First-principles data

Task: estimate the RPBE ΔSCF on r²SCAN+rVV10 geometries result for an O atom (bonded to C, and to Ru of the surface) of intact adsorbed HCOOH on pristine Ru(0001) (adsorbed at an areal density of 0.99/nm²) (remark: at best metastable, as a reacted form is lower).
Answer: EB(O 1s) (EF = 0, calibrated to one experimental line) 532.25 eV

Task: estimate the harmonic transition-state theory on r²SCAN+rVV10//rev-vdW-DF2 result for the reaction Ti(N(CH3)2)4* → Ti(CH3NCH2)(N(CH3)2)3* + H* on Si-terminated C54-TiSi2(111) (remark: the same calculation in rev-vdW-DF2 missed its lab check on barriers; the barrier may be too low, as DFT didn't follow the whole path).
Answer: log10(kf/s⁻¹) at 200 °C -0.4, log10(kf/s⁻¹) at 300 °C 1.8, log10(kf/s⁻¹) at 400 °C 3.3, log10 of the reverse rate coefficient in s⁻¹ per surface site at 300 °C, for unit coverages of the reacting species 4.0 and log10 of the reactive uptake coefficient per gas-surface collision at T = 300 °C -4.0

Q: What does rev-vdW-DF2 give for CoCp2 adsorbed on bare RuAl(110) (coverage 1.00 per nm², reacted: split into CoC10H8 (on Ru) and 2 × H (on Ru), 2 C-H bonds opened) (remark: the same calculation in r2SCAN+rVV10 missed its lab check; other products may be lower)?
A: The reactive adsorption energy relative to the gas-phase molecule (negative = exothermic) is -3.27 eV.

Q: What does scalar-relativistic Hartree-Fock give for a pair of neutral Mo and Pb atoms in vacuum (b = 0 trajectory on the lowest electronic state found, as a function of relative translational energy) (remark: not checked against measurements)?
A: The apsis of the collision at 300 eV is 0.999 Å, the apsis of the collision at 1000 eV is 0.747 Å and the apsis of the collision at 3000 eV is 0.545 Å.

Q: What does HSE06 on r²SCAN geometries give for an O atom (bonded to 1 In and 3 Ga; 3.83 Å from the defect) at interstitial H (charge -1; as H on metal; nearest metals Zn at 1.6 Å, Ga at 1.7 Å, Zn at 3.0 Å, Zn at 3.2 Å and Ga at 3.3 Å) in glassy InGaZnO4 (remark: such values missed their lab check; a learned potential made the glass; usually not the lowest form at this charge)?
A: The electric quadrupole coupling constant C_Q of the O-17 nucleus is 1.98 MHz.

Q: What does HSE06 on r²SCAN geometries give for an In atom (with a share of the trapped electrons; neighbours O at 2.06, 2.09 and 2.24 Å; nearest metal Ga at 2.66 Å; 3.84 Å from the defect) at an O vacancy holding one H (charge -1; as H on metal; the missing O was bonded to 2 In and 1 Ga; nearest metals Ga at 1.7 Å, In at 2.1 Å, Zn at 2.7 Å, In at 3.4 Å and Zn at 3.5 Å) in a-In–Ga–Zn–O with cation ratio In:Ga:Zn = 4:2:3 (remark: such values missed their lab check, which had only other elements; a learned potential made the glass; it may ionize in a larger cell; metals trap two of the electrons, and in HSE06 such forms are almost never as stable as charge +1; includes a lasting rearrangement of the glass; the sign means little, as η is near 1)?
A: The nuclear quadrupole interaction constant C_Q(¹¹⁵In) is -307 MHz and the η (EFG) is 0.88.

Task: estimate the RPBE on PBEsol geometries result for interstitial nitrogen atom at the 71° 1/2⟨111⟩ dislocation (mixed character) in cubic Mo [Im-3m] (b = 1/2⟨111⟩, line direction ⟨111⟩, slip plane (110), defect spacing of 8.1 Å along the line) (remark: the same calculation in r2SCAN missed its lab check in other metals).
Answer: segregation energy to the dislocation, sign chosen so that positive means attraction 1.45 eV

Q: What does r²SCAN+rVV10 give for H2O2 adsorbed on fluorinated monoclinic HfO2(001), with 7.6 bridging F per nm² (coverage 0.95 per nm², intact) (remark: one of several forms of this termination; the surface is metastable, as it has a lower form)?
A: The sum of the net atomic Bader charges over the adsorbate is 0.03 e and the E_vac(after adsorption) − E_vac(before adsorption) is -0.11 eV.